Compound	Space group	Case	Functional	Remark	Result
rhombohedral CdGa4Sb4S	R3m	-	r2SCAN and r2SCAN+rVV10	-	εs 14.8
monoclinic AgZnGaSe3	Cm	-	r2SCAN+rVV10	-	ω_max 289 cm-1; highest LO phonon frequency at Γ 289 cm-1; arithmetic mean of the phonon frequencies 145 cm-1; Debye characteristic temperature from the first moment of the phonon spectrum 278 K; largest gap in the phonon spectrum 0 cm-1; vibrational zero-point energy 27.0 meV atom⁻¹
rhombohedral YBiNi2O6	R3	-	r2SCAN+U and HSE06	-	εs 12.5
rhombohedral ZnAlAsS	R3m	T/K = 300	r²SCAN	-	cutoff frequency for 50% of the phonon heat transport 54 cm-1; cutoff frequency for 90% of the phonon heat transport 114 cm-1
monoclinic Ag2CdSiSe3S	Cm	-	r2SCAN+rVV10 and r2SCAN	signs depend on the cell's orientation	piezoelectric charge coefficient d11 0.9 pC/N; piezoelectric charge coefficient d12 -0.9 pC/N; piezoelectric charge coefficient d13 0.1 pC/N; piezoelectric charge coefficient d15 -17.0 pC/N; piezoelectric charge coefficient d24 17.9 pC/N; piezoelectric charge coefficient d26 0.8 pC/N
trigonal Ca3Bi2	P-3m1	-	r2SCAN+rVV10	-	average on-site force constant of Ca 57 N/m; average on-site force constant of Bi 74 N/m
MnV4Se8	F-43m	at 300 K	r²SCAN	-	cutoff frequency for 50% of the phonon heat transport 40 cm-1; cutoff frequency for 90% of the phonon heat transport 70 cm-1
trigonal Ti3SeCl7	P3	T/K = 600	r2SCAN+U+rVV10	-	median velocity of phonons carrying heat along the worst-conducting direction 1.4 km s⁻¹; median phonon lifetime (heat-carrying modes, minimum-κ direction) 7.1 ps
monoclinic Sr2GaGeN	P21/m	-	r²SCAN	-	average on-site force constant of Sr 81 N/m; average on-site force constant of Ga 179 N/m; average on-site force constant of Ge 103 N/m; average on-site force constant of N 139 N/m
rhombohedral Na2Mg(CO3)2	R-3	-	r²SCAN	without LO-TO splitting	highest-frequency Γ mode without LO–TO splitting 1450 cm-1
hexagonal SrHfSi3O9	P-6c2	-	r²SCAN	signs depend on the cell's orientation	nonlinear optical coefficient d22 0.30 pm/V
3C-SiC	F-43m	electrons as charge carriers	HSE06 with spin–orbit coupling	-	Seebeck coefficient S at T = 900 K and doping concentration 1e+18 cm⁻³ -582 μV/K; Seebeck coefficient S at T = 900 K and doping concentration 1e+19 cm⁻³ -385 μV/K; Seebeck coefficient S at T = 900 K and doping concentration 1e+20 cm⁻³ -196 μV/K; Seebeck coefficient S at T = 900 K and doping concentration 1e+21 cm⁻³ -61 μV/K